DFT results

## monoclinic TaWGa6 in C2/m, monoclinic
PBE results
average distance from the Ta site to its 12 nearest neighbors: 2.841 angstrom

## monoclinic SrTaZn4Sb4 in P2/m, monoclinic
PBEsol results
average distance from the Ta site to its 12 nearest neighbors: 3.314 angstrom

## monoclinic TaAl in C2/m, monoclinic
PBEsol results
average distance from the Ta site to its 12 nearest neighbors: 2.868 angstrom